Computed values

YSc₂Al₃N₆ (P2/m, monoclinic)
functional: PBE
volume: 11.1 Å³ per atom

AlGaS₃ (R3c, rhombohedral)
functional: PW91
volume: 18.1 Å³ per atom

W₄As₄IBr₃ (Pm, monoclinic)
functional: r²SCAN+D3(BJ)
volume: 22.0 Å³ per atom

Ba2ZrTiO6 (P4/mmm)
functional: PBEsol
volume: 13.5 Å³ per atom

ZrNbMo₄S₁₂ (Cm, monoclinic)
functional: r²SCAN+rVV10
volume: 18.8 Å³ per atom

Na₅Ag₃Se₄ (P4̄3m, cubic)
functional: PET-MAD-S 1.6 (machine-learned potential)
volume: 23.7 Å³ per atom

Ca₃AsBr₃ (Pm3̄m, cubic)
functional: LAK
volume: 30.2 Å³ per atom

Co₂NiSi₆ (I4/mmm, tetragonal)
functional: PBE
volume: 12.9 Å³ per atom